Calculated properties

At the HSE06+SOC level, a neutral niobium interstitial (Nb_i) in NbSeBr3 (space group P2/c) (periodic cell with 40 atoms) shows a net spin magnetization integrated over the cell of 0.995 μB, a highest spin moment of any atom of 1.190 μB and a largest magnitude of the atomic orbital moment μ_L of 0.050 μB.
At the PET-OMat-S (machine-learned potential) level, the (010) surface of LiO3 (space group Imm2) (7.5 Å film) shows a surface energy σ of 0.35 J/m2.
At the PBEsol level, a lead atom occupying a silicon lattice site (Pb_Si) in Al2CaSi2 (space group P63/mmc) (1 out of 12) shows an energy of substitution of 0.82 eV.
At the PBEsol level, ordered Ba0.5Ca1.5SnSb2 (space group C2) shows an average DOS within approximately ±0.4 eV of the Fermi level of 0.418 states/eV per atom and a mixing energy relative to Ba2SnSb2 and Ca2SnSb2 in the Immm structure of 20.07 meV per atom.
According to LMBJ, a sodium atom occupying an aluminum lattice site (Na_Al) in chalcopyrite AlAgSe2 (Na doping level: 25%) (remark: doubtful) has a net spin magnetization integrated over the cell of 2 μB and a highest spin moment of any atom of 0.299 μB.
At the HSE06 level, the (100) surface of FeCoHfSi2 (space group I-4m2) (7.5 Å film) (remark: doubtful: it includes the strain energy of another functional's geometry) shows a surface energy σ of 2.95 J/m2.
According to r²SCAN, La2Ni3Pd3Au (space group Cm) has a volume per atom of 17.4 Å3/atom.
According to HSE06+D3(BJ), Sc2SbAsS6 (space group Pm) has a volume per atom of 21.2 Å3/atom.
At the PBE0@PBE level, a tin atom occupying a niobium lattice site (Sn_Nb) in monoclinic NbAlO4 (space group C2/m) (Sn doping level: 16.7%) shows a calculated widest DOS gap near the Fermi level E_F of 3.449 eV, a calculated electronic gap between occupied and empty levels of 2.795 eV, a net spin magnetization integrated over the cell of 1 μB and a highest spin moment of any atom of 0.415 μB.
According to PBEsol, the (110) surface of V2WRh (space group P4/mmm) (8.6 Å film) has an average DOS within approximately ±0.2 eV of the Fermi level of 1.015 states/eV per atom.
According to r²SCAN+D3(BJ)+SOC, ZrPt3TeSe7 (space group P3m1) (remark: doubtful: the average over energy may be far from the value at the Fermi level itself, and can even change the other way) has an average DOS within approximately ±0.4 eV of the Fermi level of 0.230 states/eV per atom.
According to PBEsol, the (001) SnLa surface (space group Cmcm) (11.0 Å thick layer) has a surface energy σ of 0.91 J/m2.
At the r²SCAN+SOC level, the (10-10) Pd7Pt2 surface (space group P-62m) (13.1 Å thick layer) shows a WF of 5.41 eV.
According to rVV10, a free-standing 2D crystal of ScSiSe3 (space group R-3) (1 monolayer) has an E_vac − E_CBM of 5.00 eV.
At the HSE06 level, Nb4Sr5O15 (space group P-3m1) shows a heat of formation of -3.08 eV/atom.
According to PBEsol, AlGa4N3As2 (space group P1) has an empirically estimated Vickers hardness of 10.19 GPa, a v_L (polycrystal) of 6.183 km/s, a S-wave velocity of the polycrystalline material of 3.493 km/s and a Debye temperature from elastic constants of 469.6 K.